First-principles data

Sc5O6 [C2/m] / r²SCAN / permittivity at 633 nm (ε1) -5.0 / permittivity at 633 nm (ε2) 2.1
K2ZrTeSe2 [No. 63] / r2SCAN+rVV10 / electrons per atom (filled shells, K 3p) 6.0 / band centre from the valence band top (filled shells, K 3p) -14.02 eV / electrons per atom (filled shells, Zr 4d) 2.8 / electrons per atom (filled shells, Te 5s) 1.8 / band centre from the valence band top (filled shells, Te 5s) -9.87 eV / electrons per atom (filled shells, Te 5p) 4.8